[rev-vdW-DF2] adsorbed SiCl3I on Co/Si-terminated CoSi(100): nearest-neighbour Cl_ads–Co_surf distance = 2.52 Å, nearest-neighbour I_ads–Co_surf distance = 2.58 Å, longest intra-adsorbate Cl-Si bond length = 2.09 Å, Si–I bond distance in the adsorbate = 2.50 Å
[rev-vdW-DF2] SiCl3 on Co(0001): nearest-neighbour Cl_ads–Co_surf distance = 2.50 Å, nearest-neighbour Si_ads–Co_surf distance = 2.17 Å, longest intra-adsorbate Cl-Si bond length = 2.19 Å